Within MACE-MPA-0 (machine-learned potential), trigonal Ta₂VC₃ (space group P3̄m1) is found to have an arithmetic mean of the Voigt and Reuss shear moduli of 199.1 GPa, a Young's modulus (Voigt–Reuss–Hill average) of 497.9 GPa, an elastic stiffness coefficient c11 of 592.7 GPa, an elastic stiffness coefficient c12 of 188.4 GPa, an elastic stiffness coefficient c13 of 220.8 GPa and an elastic stiffness coefficient c33 of 549.8 GPa.
R8 Si (space group R3̄) was studied in CHGNet 0.3.0 (machine-learned potential), where its arithmetic mean of the Voigt and Reuss shear moduli equals 11.66 GPa, its Young's modulus (Voigt–Reuss–Hill average) equals 31.30 GPa, its ΔE vs. the cubic diamond phase equals 155.6 meV per atom, its VRH Poisson's ratio equals 0.342, its empirical Vickers hardness estimate equals 1.761 GPa and its vL (polycrystal) equals 4.391 km s⁻¹. In experiments on Si (Fd-3m), the shear modulus is 68.1 GPa (isotropic-solid value), the Young's modulus is 170 GPa (single crystal, bulk value), the Poisson's ratio is 0.28 (298 K), the microindentation hardness is 1150 kgf/mm² and the longitudinal speed of sound is 9 km/s (anisotropic).
Within DFT-LDA, monoclinic PtSSe (space group P2₁/m) is found to have an arithmetic mean of the Voigt and Reuss shear moduli of 45.67 GPa, a Young's modulus (Voigt–Reuss–Hill average) of 113.9 GPa and a VRH Poisson's ratio of 0.247.
Within GGA-PBE, WO3 (space group Pm-3m) is found to have an arithmetic mean of the Voigt and Reuss shear moduli of 126.9 GPa, a Young's modulus (Voigt–Reuss–Hill average) of 322.1 GPa, an elastic stiffness coefficient c11 of 610.0 GPa, an elastic stiffness coefficient c12 of 43.26 GPa and an elastic stiffness coefficient c44 of 69.10 GPa.
zinc blende SiGe was studied in GFN1-xTB (tight binding), where its arithmetic mean of the Voigt and Reuss shear moduli equals 39.32 GPa, its Young's modulus (Voigt–Reuss–Hill average) equals 100.7 GPa and its ΔE (vs. P3m1 phase) equals -4.05 meV per atom.
Within SevenNet-0 (machine-learned potential), tetragonal Hg₂SSe (space group P4̄m2) (cell parameters taken from Cd₂SSe) is found to have an arithmetic mean of the Voigt and Reuss shear moduli of 7.03 GPa, a Young's modulus (Voigt–Reuss–Hill average) of 20.18 GPa, an elastic stiffness coefficient c11 of 68.85 GPa, an elastic stiffness coefficient c12 of 37.41 GPa, an elastic stiffness coefficient c13 of 47.99 GPa and an elastic stiffness coefficient c33 of 59.70 GPa.
Within GGA-PBEsol, Sc2AlN3 (space group I-4m2) is found to have an arithmetic mean of the Voigt and Reuss shear moduli of 53.21 GPa, a Young's modulus (Voigt–Reuss–Hill average) of 143.9 GPa, an elastic stiffness coefficient c11 of 271.3 GPa, an elastic stiffness coefficient c12 of 73.00 GPa and an elastic stiffness coefficient c13 of 141.6 GPa.
monoclinic AlGa₃PSb₃ (space group Cm) was studied in PET-MAD-S 1.6 (machine-learned potential), where its arithmetic mean of the Voigt and Reuss shear moduli equals 32.48 GPa, its Young's modulus (Voigt–Reuss–Hill average) equals 81.23 GPa, its VRH Poisson's ratio equals 0.251, its empirical Vickers hardness estimate equals 4.904 GPa, its vL (polycrystal) equals 4.454 km s⁻¹ and its polycrystalline transverse sound velocity equals 2.570 km s⁻¹.
Within PET-OMAD-S (machine-learned potential), rhombohedral HfVCN (space group R3m) is found to have an arithmetic mean of the Voigt and Reuss shear moduli of 167.3 GPa, a Young's modulus (Voigt–Reuss–Hill average) of 415.2 GPa, an elastic stiffness coefficient c11 of 485.6 GPa, an elastic stiffness coefficient c12 of 156.8 GPa, an elastic stiffness coefficient c13 of 163.7 GPa and an elastic stiffness coefficient c33 of 466.2 GPa.
Within PET-MAD-S 1.6 (machine-learned potential), orthorhombic TiWSiGe (space group Pmm2) is found to have an arithmetic mean of the Voigt and Reuss shear moduli of 64.55 GPa, a Young's modulus (Voigt–Reuss–Hill average) of 169.1 GPa, a VRH Poisson's ratio of 0.309, a vL (polycrystal) of 5.064 km s⁻¹, a polycrystalline transverse sound velocity of 2.660 km s⁻¹ and an elastic Debye temperature θD of 358.1 K.
Within PET-MAD-S 1.6 (machine-learned potential), β-tin Ge (space group I4₁/amd) is found to have an arithmetic mean of the Voigt and Reuss shear moduli of 36.24 GPa, a Young's modulus (Voigt–Reuss–Hill average) of 93.54 GPa, a ΔE (vs. P43212 phase) of 167.8 meV per atom, a VRH Poisson's ratio of 0.290, a vL (polycrystal) of 4.363 km s⁻¹ and a polycrystalline transverse sound velocity of 2.371 km s⁻¹. When Ge (Fd-3m) is measured, the shear modulus is 54.5 GPa (isotropic aggregate from single-crystal elastic data), the Young's modulus is 128 GPa, the Poisson's ratio is 0.28, the longitudinal speed of sound is 5.18 km/s (293 K) and the transverse speed of sound is 3.1 km/s (293 K).
tetragonal Bi₂O₂S (space group I4/mmm) was studied in GGA-PBEsol, where its arithmetic mean of the Voigt and Reuss shear moduli equals 22.46 GPa, its Young's modulus (Voigt–Reuss–Hill average) equals 62.37 GPa, its elastic stiffness coefficient c11 equals 173.0 GPa, its elastic stiffness coefficient c12 equals 82.27 GPa and its elastic stiffness coefficient c13 equals 47.69 GPa.
Within PET-OMat-S (machine-learned potential), orthorhombic Ni₇Pt₂Fe₂Mn (space group Pmmm) is found to have an arithmetic mean of the Voigt and Reuss shear moduli of 93.17 GPa and a Young's modulus (Voigt–Reuss–Hill average) of 236.8 GPa.
Within PET-OMat-S (machine-learned potential), monoclinic PdZrNb₂Si₄ (space group Pm) is found to have an arithmetic mean of the Voigt and Reuss shear moduli of 52.65 GPa, a Young's modulus (Voigt–Reuss–Hill average) of 139.5 GPa, a VRH Poisson's ratio of 0.325, a vL (polycrystal) of 5.646 km s⁻¹, a polycrystalline transverse sound velocity of 2.874 km s⁻¹ and an elastic Debye temperature θD of 379.4 K.
trigonal RbCsI₂ (space group P3̄m1) was studied in MACE-MPA-0 (machine-learned potential), where its arithmetic mean of the Voigt and Reuss shear moduli equals 4.33 GPa, its Young's modulus (Voigt–Reuss–Hill average) equals 11.02 GPa, its elastic stiffness coefficient c11 equals 11.28 GPa, its elastic stiffness coefficient c12 equals 4.80 GPa, its elastic stiffness coefficient c13 equals 6.25 GPa and its elastic stiffness coefficient c33 equals 18.41 GPa.
trigonal AlGaNP (space group P3m1) was studied in PET-OMAD-S+D3(BJ) (machine-learned potential), where its arithmetic mean of the Voigt and Reuss shear moduli equals 52.15 GPa, its Young's modulus (Voigt–Reuss–Hill average) equals 136.7 GPa, its elastic stiffness coefficient c11 equals 187.4 GPa, its elastic stiffness coefficient c12 equals 79.68 GPa, its elastic stiffness coefficient c13 equals 78.39 GPa and its elastic stiffness coefficient c33 equals 239.6 GPa.